First-principles data

Crystal  Space group  System  Functional  Remark  Result
near-interface oxygen vacancy in a-ZrO2/a-Al2O3  -  3.1 Å deep in the a-Al2O3 layer measured from interface 2, bonded to 3 Al  HISS  one site in one model; shallow levels aren't counted; the defect moves or rebonds away from this site; a lower structure may be missing  stable charge state q at E_F = E_V (amorphous ZrO2) 2 e; thermodynamically stable charge state for E_F at the a-ZrO2 CBM 0.00 e
surface reaction CH3CH2C* → CH3CHC* + H* on the Si-terminated PtSi(011) surface (axes b < a < c)  -  -  optB88-vdW//rev-vdW-DF2  not checked against measurements; the surface itself rearranges  reaction energy with each species adsorbed separately -0.24 eV
the reaction Si3H8* + Cl* → SiH3SiH2SiH2* + HCl* on Si-terminated tetragonal MoSi2(112)  -  -  optB88-vdW//rev-vdW-DF2  the same calculation in rev-vdW-DF2 missed its lab check  transition-state energy relative to the separately adsorbed reactants 1.51 eV
gas-phase reaction of RhCl(PF3)2 with H2O giving the oxidative-addition product RhH(OH)Cl(PF3)2  -  -  ωB97M-V//ωB97X-D3(BJ)  this method missed its lab check on activation energies  ΔH‡(298 K) relative to separated reactants on the singlet surface 71.1 kJ/mol
Mo(CH2CHCH2)(CO)2 adsorbed on Mo(110)  -  -  optB88-vdW//rev-vdW-DF2  the same calculation in rev-vdW-DF2 missed its lab check  formation energy ΔE_f with respect to solid molybdenum and gaseous CH4, H2O and H2 3.25 eV
amorphous In-Ga-Zn oxide (In:Ga:Zn = 2:1:1)  -  O atom (bonded to 2 In and 1 Zn; 3.46 Å from the defect) at an O vacancy holding one H (charge -1; as H on metal; the missing O was bonded to 2 In and 1 Ga; nearest metals Ga at 1.5 Å, In at 1.7 Å, In at 2.3 Å, Ga at 3.8 Å and In at 3.9 Å)  LAK on r2SCAN geometries  such values missed their lab check; a learned potential made the glass; metals trap two of the electrons, and in HSE06 such forms are almost never as stable as charge +1; the sign means little, as η is near 1  C_Q (e²qQ/h) of ¹⁷O -3.60 MHz
Be  #194  1/3[1-100](0001) slip  RPBE on r2SCAN geometries  not checked against measurements  γ_usf with in-plane atomic positions held fixed and relaxation along the plane normal 804 mJ/m²; generalized stacking fault energy (GSFE) at the end of the slip path, relaxed only normal to the fault plane 502 mJ/m²
OH-terminated amorphous TiO2 (4.1 OH nm⁻²)  -  reaction O-[C5H13O2Si]* + HfCl4 → O-HfCl3* + [C5H13O2Si]Cl* at a full inhibitor layer of trimethoxy(propyl)silane (bound by Si(nPr)(OMe)3 + H* → SiC5H13O2* + CH4O; 2.0 per nm²), less one molecule per cell,, surface cell area 1.46 nm², p = 10 Pa  transition-state theory on ωB97M-V//r2SCAN+rVV10  not checked against measurements; one patch of a glass that a learned potential made; other bonds change too; the product can fall back, so it assumes a further step that takes 1 s; with estimated vibrations  log10 of the net rate per site in s⁻¹ at 150 °C, ignoring competing reactions -16.3; log10 of the net rate per site in s⁻¹ at 250 °C, ignoring competing reactions -13.2; log10 of the net rate per site in s⁻¹ at 350 °C, ignoring competing reactions -11.0
C-for-Si substitution at the (011) twin boundary of MnP-structure NiSi  -  solute concentration per unit boundary area: 3.01 nm⁻²  LAK + Landauer transport  the same calculation in r2SCAN missed its lab check on pure metals' clean boundaries; may not be converged  solute-induced increase in specific grain boundary resistance 0.060 fΩ m²; area-specific resistance 1.94 fΩ m²; mean probability of electron backscattering at the interface 52.1 %; conductance per area from the Landauer formula 0.2680 ×10¹⁵ S/m²
removal of one chlorine atom from an isolated SnCl2(OH)2 molecule to leave SnCl(OH)2  -  -  CCSD(T)//ωB97X-D3(BJ)  not checked against measurements  ΔE_diss(0 K) 3.71 eV
cyclo[CCCH2CH2CCHCH2CH] adsorbed on Rh(211)  -  -  RPBE//rev-vdW-DF2  the same calculation in rev-vdW-DF2 missed its lab check  formation energy ΔE_f with respect to gaseous CH4 and H2 10.29 eV
antipolar Pbca HfO2 (100) slab in vacuum (6 cation layers)  -  indexed with a = 10.0 Å, b = 5.2 Å, c = 5.0 Å, coverage of 1 H2O per 26 Å² on each surface  PBEsol on r2SCAN+rVV10 geometries  not checked against measurements  relative energy (references: bulk monoclinic P21/c and free H2O, 0 K) 256.2 meV per cation; energy of the parent bulk crystal relative to the bulk monoclinic (P21/c) phase 42.3 meV per cation
gaseous Ru(allyl)(CO)3  -  name: (allyl)tricarbonylruthenium  ωB97X-D3(BJ)  -  zero-point vibrational energy 2.628 eV
near-interface oxygen vacancy in a-Al2O3/a-InGaZn4O7  -  5.1 Å deep in the a-Al2O3 layer measured from interface 2, bonded to 3 Al  HSE  one site in one model; one charge is only metastable; a lower structure may be missing; this method missed its lab check; includes rebonding  mass-weighted atomic displacement on charge capture or emission, ΔQ (+2/0) 10.7 amu^½ Å
HF adsorbed on bare bixbyite In2O3(111)  -  coverage 0.56 per nm², intact  r2SCAN+rVV10  at best metastable, as a reacted form is lower in r2SCAN+rVV10  net QTAIM charge of the adsorbate -0.01 e; VL shift upon adsorption -0.39 eV
polar orthorhombic (Pca21) Hf0.5Zr0.5O2 with Sc on 6.25% of the cation sites and Ta on 6.25% of the cation sites  -  stress-free, one quasi-random Hf14Zr14Sc2Ta2O64 cell  GGA-PBEsol  not checked against measurements  unit-cell dimension a 5.232 Å; b 5.020 Å; c 5.046 Å